Calculated properties

formula & symmetry & case & method & remark & result \\
\hline
Ge$_{2}$SiN$_{4}$ & Imma & +3.6% shear strain between [001] and [100] & MACE-MPA-0 (machine-learned potential) & - & E(ε) − E(0) 8.748 meV/atom; σ$_{shear}$ 8.172 GPa \\
h-BN & P63/mmc & -1.5% uniaxial strain along [1-100] & GFN1-xTB (tight binding) & - & E(ε) − E(0) 5.089 meV/atom; uniaxial stress (tension positive) -11.90 GPa \\
theta-Al$_{2}$O$_{3}$ & - & +2% biaxial strain in the (001) plane & PBE & doubtful & E(ε) − E(0) 9.037 meV/atom \\
orthorhombic MgSiN2 & Pna21 & +1.2% uniaxial strain along [010] & PBEsol & - & E(ε) − E(0) 0.975 meV/atom; uniaxial stress (tension positive) 2.458 GPa \\
Mg-Pb-Bi compound MgPbBi$_{2}$ & P4/mmm & +2.4% biaxial strain in the (001) plane, other dimensions held & LDA & doubtful & E(ε) − E(0) 10.19 meV/atom \\
zinc cadmium tungsten oxide (ZnCdW$_{2}$O$_{8}$) & P2 & -0.8% uniaxial strain along [100] & PBE & - & E(ε) − E(0) 0.362 meV/atom; uniaxial stress (tension positive) -1.000 GPa \\
titanium niobium nitride (TiNbN$_{2}$) & P4/mmm & -1% uniaxial strain along [100] & MACE-MPA-0 (machine-learned potential) & - & E(ε) − E(0) 0.739 meV/atom; uniaxial stress (tension positive) -2.303 GPa \\
tetragonal AgNbO$_{3}$ & - & +2% biaxial strain in the (001) plane & MACE-MPA-0 (machine-learned potential) & - & E(ε) − E(0) 9.003 meV/atom; avg. in-plane stress (+ = tension) 5.478 GPa \\
Y-Fe-Ni compound Y$_{2}$Fe$_{5}$Ni$_{5}$ & Amm2 & +3% biaxial strain in the (001) plane, other dimensions held & MACE-MPA-0 (machine-learned potential) & - & E(ε) − E(0) 22.76 meV/atom; avg. in-plane stress (+ = tension) 7.892 GPa \\
Co-Ni-Al compound CoNi$_{2}$Al$_{3}$ & P4/mmm & +2% biaxial strain in the (001) plane & CHGNet 0.3.0 (machine-learned potential) & - & E(ε) − E(0) 3.645 meV/atom; avg. in-plane stress (+ = tension) 2.418 GPa \\
cubic Y$_{2}$O$_{3}$ & Ia-3 & -1.2% biaxial strain in the (001) plane & r²SCAN & - & E(ε) − E(0) 3.236 meV/atom; avg. in-plane stress (+ = tension) -2.747 GPa \\
6H-SiC & P6$_{3}$mc & +1% uniaxial strain along [11-20] & MEAM (force field) & - & E(ε) − E(0) 1.146 meV/atom; uniaxial stress (tension positive) 3.532 GPa \\
KSrCO$_{3}$F & P-6m2 & +1.5% uniaxial strain along [0001] & CHGNet 0.3.0 (machine-learned potential) & - & E(ε) − E(0) 0.846 meV/atom; uniaxial stress (tension positive) 1.080 GPa \\
ReNb₃S₄Se₄ & P3m1 & (0001) biaxial strain, ε = +2% & r2SCAN+D3(BJ) & - & E(ε) − E(0) 11.30 meV/atom; avg. in-plane stress (+ = tension) 4.398 GPa \\
HfZrSe4 & - & sheet, -2.4% uniaxial strain in its plane, at right angles to a shortest lattice vector & MACE-MPA-0+D3(BJ) (machine-learned potential) & - & E(ε) − E(0) 5.054 meV/atom; uniaxial stress (tension positive) -1.664 N/m \\
BaNiF4 & Cmc21 & +0.75% uniaxial strain along [100] & PET-OMat-S (machine-learned potential) & - & E(ε) − E(0) 0.239 meV/atom; uniaxial stress (tension positive) 0.649 GPa \\